Simulation summary

1. bare copper(111), reaction Si2Cl6 → Si2Cl5* + Cl* at a full inhibitor layer of aniline (bound by aniline → C6H6N* + ½ H2; 5.4 per nm²), less one molecule per cell,, 1.48 nm² cell: r2SCAN+rVV10 (remark: not checked against measurements; an unconfirmed saddle; the inhibitors move aside, over an unknown barrier) transition-state energy (relative to the separated reactants) 1.86 eV, activation barrier (from the adsorbed state) 2.30 eV, shift of the transition-state energy by the inhibitor (inhibited less uninhibited surface, each at its best site) 1.87 eV
2. NiSi(010) (bare, space group Pnma, shortest axis b), reaction MoCl5 → MoCl4* + Cl* at a full inhibitor layer of (dimethylamino)trimethylsilane (bound by SiMe3(NMe2) → SiC5H14N* + ½ H2; 0.9 per nm²), 1.13 nm² cell: rev-vdW-DF2//r2SCAN+rVV10 (remark: not checked against measurements; an unconfirmed saddle; the slab has a lower form) activation barrier (from the adsorbed state) 0.20 eV
3. OH-terminated amorphous HfO2 (6.7 OH nm⁻²), reaction CoCp(CO)2 → Co(C5H5)(CO)* + CO (CoCp(CO)2 = dicarbonyl(cyclopentadienyl)cobalt), 1.19 nm² cell, gas at 10 Pa: transition-state theory on r2SCAN+rVV10 (remark: this method missed its lab check on sticking probabilities; a higher saddle may lie on the way; one patch of a glass that a learned potential made; other bonds change too; the saddle may be that of another motion) log10 of the net rate per site in s⁻¹, ignoring competing reactions (150 °C) -8.1, log10 of the net rate per site in s⁻¹, ignoring competing reactions (250 °C) -6.7, log10 of the net rate per site in s⁻¹, ignoring competing reactions (350 °C) -5.7, log10 of the net rate per site in s⁻¹, ignoring competing reactions (450 °C) -5.0
4. pristine (100) surface of TiC, reaction Hf(NMe2)4 → C8H23HfN4* + H* (by C-H scission; Hf(NMe2)4 = tetrakis(dimethylamido)hafnium) at a full inhibitor layer of butanethiol (bound by BuSH → C4H9S* + H*; 2.5 per nm²), less one molecule per cell,, 1.21 nm² cell: r2SCAN+rVV10 (remark: not checked against measurements) transition-state energy (relative to the separated reactants) 0.18 eV, shift of the transition-state energy by the inhibitor (inhibited less uninhibited surface, each at its best site) 1.66 eV, reaction energy (from the separated reactants to the adsorbed products) 0.07 eV